At the r²SCAN+rVV10 level, C17H19IrOS (P-1, No. 2) shows a formation energy of -0.09 eV/atom. According to HSE06, Cu2(HF)2(HF2)F2 (C2/c, No. 15) has a calculated least direct gap of 0.65 eV. According to r2SCAN, Co2FeGe (P4/mmm, No. 123) has a states at the Fermi level of 0.23 per eV per atom. According to r²SCAN+U, NiSbAsO6 (P-31c) has a volume of 10.6 Å³/atom. At the r²SCAN+rVV10 level, CsRbReS4 (P21/m) shows a mean Bader basin volume (Cs) of 37.0 Å³, a mean Bader basin volume (Rb) of 26.7 Å³, a mean Bader basin volume (Re) of 16.8 Å³ and a mean Bader basin volume (S) of 33.5 Å³. According to r2SCAN, Ca3Zn4Ga2 (C2/m) has a resistivity times mean free path along worst axis of 26.6 ×10⁻¹⁶ Ω m². According to r2SCAN, TaNb2Mo (F-43m, No. 216) has an interband ε2 (3 eV) of 22 and an interband ε2 (5 eV) of 18. According to r2SCAN, YPTe (Pnma, No. 62) has an electrons per atom (filled shells, Y 4d) of 2.0, a band centre from the valence band top (filled shells, Y 4d) of -2.97 eV, an electrons per atom (filled shells, P 3p) of 3.5, a band centre from the valence band top (filled shells, P 3p) of -3.77 eV, an electrons per atom (filled shells, Te 5s) of 1.7 and a band centre from the valence band top (filled shells, Te 5s) of -10.76 eV. According to HSE06, C30H30N2O16Y2 (P-1, No. 2) has a calculated least direct gap of 4.39 eV and a calculated band gap with spin-orbit coupling of 4.39 eV. According to r2SCAN, Mg2Ag8In (Imm2, No. 44) has a states at the Fermi level of 0.28 per eV per atom. According to r2SCAN, La6Mg23Ru (Fm-3m, No. 225) has a field gradient Vzz (La) of 6.49 ×10²¹ V/m², a field gradient's asymmetry (La) of 0.00, a quadrupole coupling size (La) of 32.3 MHz, a highest NQR line (La) of 6.93 MHz and a field gradient Vzz (Ru) of 0.00 ×10²¹ V/m². According to r²SCAN+rVV10, LiTlSm2S4 (Cmcm, No. 63) has an electron mass (along a) of 0.31 m_e, an electron mass (along b) of 0.88 m_e and an electron mass (along c) of 4.8 m_e. According to r2SCAN, Sc6Pd5Al (Cmmm, No. 65) has a mean Bader basin volume (Sc) of 11.2 Å³, a mean Bader basin volume (Pd) of 26.0 Å³ and a mean Bader basin volume (Al) of 21.5 Å³. According to r²SCAN+U, CaMg30CoO32 (P4/mmm) has a mean Bader basin volume (Ca) of 9.8 Å³, a mean Bader basin volume (Mg) of 4.5 Å³, a mean Bader basin volume (Co) of 8.9 Å³ and a mean Bader basin volume (O) of 14.1 Å³. According to r2SCAN, RbAg3S2 (C2/m, No. 12) has a gap slope with pressure of 7.2 meV/GPa, a calculated gap slope with log volume of -0.26 eV, a calculated least direct gap slope with log volume of -0.18 eV and a hydrostatic bulk modulus of 35.4 GPa. According to r2SCAN, Ca6Au5Zn (Immm, No. 71) has a wavelength (dip in reflectance) of 500 nm and a reflectance (dip in reflectance) of 33 %.